Calculated properties

rearranged variant of OH/a-InGaZnO4 after 1.7 Cl-for-OH substitutions per nm², 1.16 nm² cell by r2SCAN+rVV10 (remark: from a provisional projection; one patch of a glass that a learned potential made) → initial-state average ICOHP of the back bonds to O left unbroken, for surface In that gains 1 added Cl neighbours -3.20 eV, final-state average ICOHP of the unbroken back bonds to O of surface In atoms having 1 added Cl neighbors -3.14 eV